Calculated properties

Mn2Ga2Si (P-3m1)
functional: HSEsol
calculated band gap: 0.00 eV

Ba₂OsRhO₆ (R3̄, No. 148)
functional: r2SCAN
reflectance at 589 nm: 40.78 %
refractive index at 589 nm: 2.065
extinction coefficient at 589 nm: 2.134
refractive index at 193 nm: 1.570
extinction coefficient at 193 nm: 0.843

Ti₂Se₃ (R3̄c, No. 167)
functional: r2SCAN+D3(BJ)-ATM
volume: 20.4 Å³ per atom

LiBa3Nb2O9 (P-3m1), neutral Li-on-Nb antisite, 30-atom cell
functional: PBEsol
density of states within about 0.4 eV of the Fermi level: 0.887 states/eV per atom

Sc₂InN₃ (P4/mmm, No. 123), Se-for-N substitution (next to 1 In and 5 Sc), sublattice concentration 1/24
functional: r2SCAN
lattice constant a: 3.248 Å
lattice constant c: 13.86 Å
mean distance from the doped site to its 6 nearest neighbours: 2.493 Å
change in volume per atom: 3.024 %

Ca₂AgGa₃Al₄ (C222, No. 21), Hg-for-Ga substitution (4-fold site), sublattice concentration 1/9
functional: rMS-RPBEl
density of states within about 0.4 eV of the Fermi level: 0.294 states/eV per atom

MgPtNiAl (F-43m)
functional: LDA
density of states within about 0.2 eV of the Fermi level: 0.476 states/eV per atom
mean Fermi velocity: 6.743 10⁵ m/s

Na₂Te₃Mo₃O₁₆ (C2, No. 5), neutral Na self-interstitial, 24-site supercell
functional: PBEsol
remark: doubtful: the cell isn't fully relaxed
net spin moment of the cell: 1 μB
largest spin moment on one atom: 0.200 μB

TaNb2Mo3 (Amm2), (010) surface, 9.6 Å film
functional: r2SCAN
surface energy: 3.25 J/m²

Ba₃LaO₄ (P1̄, No. 2)
functional: r2SCAN
lattice constant a: 3.810 Å
lattice constant b: 6.657 Å
lattice constant c: 6.680 Å

HfTaGe (P4/nmm)
functional: rev-vdW-DF2
remark: doubtful: it includes the strain energy of another functional's geometry
energy of formation: -0.54 eV per atom

Ga₃Al₂P₄Sb (C2, No. 5)
functional: GFN1-xTB (tight binding)
volume: 22.9 Å³ per atom